tetragonal K₂ZrI₄Br₂ (No. 87) | TM | E_f -1.55 eV per atom